First-principles data

With DFT-LDA, we obtain for YPt [P6₃/mmc] a N(E) within ~0.2 eV of EF of 0.419 states/eV per atom and a mean Fermi velocity ⟨vF⟩ of 6.544 10⁵ m/s.

Calculations on Ca₃AsIBr₂ [P4/mmm] with HSE06 hybrid DFT yield a calculated Eg (direct) of 2.262 eV.

With DFT (PBEsol), we obtain for rock salt BaO [Fm-3m] a volume per atom of 20.7 Å^3/atom.

With optB88-vdW, we obtain for CaIn2Si2 [P-3m1] a volume per atom of 24.6 Å^3/atom.

With HSE06 hybrid DFT, we obtain for Ta2CrTiMn2 [C2/m] (on the lattice of Ta2CrMn2Co) a N(E) within ~0.2 eV of EF of 0.525 states/eV per atom.

With HISS, we obtain for Ta6GaSi [Pm-3] a N(E) within ~0.2 eV of EF of 0.999 states/eV per atom.

With r²SCAN-L, we obtain for WHf₃Te₈ [P-6m2] a calculated energy gap of 0.00 eV.

With vdW-DF2, we obtain for SnGe5Si2 [Cmm2] (+3% biaxial strain in the (001) plane) a calculated energy gap of 0.00 eV.